Computed values

At the rev-vdW-DF2//r2SCAN+rVV10 level, HBr adsorbate on pristine zb ZnS(110), no passivation (intact molecule, surface coverage 0.82 nm^-2) (remark: the same calculation in r2SCAN+rVV10 missed its lab check; at best metastable, as a reacted form is lower in r2SCAN+rVV10) shows an energy of adsorption, negative when adsorption is favorable of -0.35 eV.
According to rev-vdW-DF2, an adatom of Ni on free-standing monolayer GeSe (puckered) (remark: the same atoms are lower as another defect; not checked against measurements) has a neutral-state formation energy with face-centred cubic nickel as the reference phase of 0.88 eV.